Calculated properties

According to HISS, hydrogen interstitial defect in amorphous In-Si-Zn oxide of metal composition In:Si:Zn = 3:1:2 (145-atom sample no. 4) (remark: a learned potential made the glass; not checked against measurements) has a (+1/-1) CTL below the CBM (minimum-energy site for each charge, hydridic H only at -1) of -0.34 eV and a defect level +1/-1 below E_C (positive = below the CBM), with each charge state at its minimum-energy site of -0.16 eV. According to HISS, self-trapped holes (a peroxide at charge +2) in amorphous Ga-Zn oxide (Ga:Zn = 1:1) (on atoms within a few Å of an O site at the top of the valence band, originally bonded to Ga at 1.85 Å, Zn at 1.92 Å, Zn at 2.04 Å) (remark: a learned potential made the glass; not checked against measurements, and a related check on crystals missed; one site in one model) has a (2+/0) defect level below the bottom of the conduction band of 2.48 eV and a (2+/0) defect level above the top of the valence band of 1.58 eV. At the r2SCAN meta-GGA level, O2 as a molecular interstitial in an amorphous oxide with cation composition In:Zn = 1:1 (mean over sites beside voids) (remark: a learned potential made the glass; not checked against measurements, and a related check on crystals missed) shows a (0/2-) defect level below the bottom of the conduction band of 0.16 eV. At the DD-PBE0 level, amorphous Ga2O3 containing an O_i defect (at a site where it rests at charge 0 as a peroxide ion, with O bonded to Ga at 1.97 Å, Ga at 1.98 Å, and O bonded to Ga at 1.94 Å, Ga at 1.95 Å) (remark: a learned potential made the glass; not checked against measurements, and a related check on crystals missed; a single hole may be bound too weakly; one site in one model; includes a lasting rearrangement of the glass) shows a (-/2-) defect level below the bottom of the conduction band of 2.59 eV and a (-/2-) defect level above the top of the valence band of 2.29 eV. According to HSE06 hybrid DFT, oxygen interstitial defect in amorphous In-Ga-Zn oxide of metal composition In:Ga:Zn = 3:1:1 (at a site where it rests at charge 0 as a peroxide ion, with O bonded to Zn at 1.99 Å, In at 2.18 Å, and O bonded to In at 2.15 Å, In at 2.24 Å, In at 2.64 Å) (remark: a learned potential made the glass; not checked against measurements, and a related check on crystals missed; a single hole may be bound too weakly; one site in one model) has a (0/-) defect level below the bottom of the conduction band of -0.06 eV and a (0/-) defect level above the top of the valence band of 2.24 eV. According to HSE06 hybrid DFT, hydrogen interstitial defect in amorphous In-W-Zn oxide of metal composition In:W:Zn = 3:1:2 (mean over sites) (remark: a learned potential made the glass; not checked against measurements; the RPA puts such levels lower in energy; single trapped electrons weren't searched, and may be lower in hybrids) has a (+/-) defect level below the bottom of the conduction band of -0.04 eV, a CTL (+1/-1) depth from the CBM, including any downhill hop at each charge of -0.03 eV and an E_CBM − ε(+1/-1) (hydride only for q = -1) of -0.35 eV. At the DD-RSH-CAM level, tantalum substituting for zirconium in HfZrO4 (Cmmm) (remark: spin-orbit coupling matters here, and is left out; less sure for a partly filled d or f shell; the carriers may be the host's own; a charge may not be stable; this method missed its lab check) shows a (0/-) defect level below the bottom of the conduction band of 0.60 eV. At the HSE06 (relaxed in HSE06) level, amorphous InGaZnO4 containing an O_i defect (at a site where it rests at charge 0 as a peroxide ion, with O bonded to In at 2.22 Å, and O bonded to Ga at 1.92 Å, Ga at 2.08 Å, In at 2.39 Å) (remark: a learned potential made the glass; not checked against measurements, and a related check on crystals missed; one site in one model; a lower form exists; includes a lasting rearrangement of the glass) shows a (-/2-) defect level below the bottom of the conduction band of 1.35 eV, a (0/2-) defect level above the top of the valence band of 1.51 eV and a (-/2-) defect level above the top of the valence band of 1.38 eV. According to DD-PBE0, F on O's site in amorphous In-Ga-Zn oxide (In:Ga:Zn = 3:1:2) (at an O site originally bonded to In at 2.08 Å, In at 2.16 Å, In at 2.20 Å, In at 2.28 Å) (remark: a learned potential made the glass; not checked against measurements; one site in one model; one of its charges may have a lower form) has a (+/-) defect level below the bottom of the conduction band of -0.38 eV. According to HSE06 hybrid DFT, O_i defect in amorphous In-Ga oxide, cation ratio In:Ga = 1:2 (at a site where it rests at charge 0 as a peroxide ion, with O bonded to Ga at 1.91 Å, Ga at 1.94 Å, and O bonded to Ga at 1.99 Å, Ga at 2.03 Å) (remark: a learned potential made the glass; not checked against measurements, and a related check on crystals missed; a single hole may be bound too weakly; one site in one model; includes a lasting rearrangement of the glass) has a (0/-) defect level below the bottom of the conduction band of 0.69 eV. At the HSE06 (relaxed in HSE06) level, O_i defect in amorphous In-Ga oxide, cation ratio In:Ga = 3:1 (at a site where it rests at charge 0 as a peroxide ion, with O bonded to In at 2.16 Å, In at 2.25 Å, In at 2.45 Å, and O bonded to Ga at 2.01 Å, In at 2.10 Å) (remark: a learned potential made the glass; not checked against measurements, and a related check on crystals missed; the RPA puts such levels lower in energy; one site in one model) shows a (0/2-) defect level below the bottom of the conduction band of 0.65 eV. According to HSE06 hybrid DFT, fluorine incorporated in place of oxygen in an amorphous oxide of In, Ga and Zn in the atomic ratio 1:3:2 (at an O site originally bonded to Ga at 1.89 Å, Zn at 1.99 Å, Zn at 1.99 Å, Zn at 2.00 Å) (remark: a learned potential made the glass; not checked against measurements; one site in one model; one of its charges may have a lower form; the ion has left its site, so it's more like an interstitial near a neutral vacancy; includes a lasting rearrangement of the glass) has a (+/-) defect level below the bottom of the conduction band of -0.72 eV.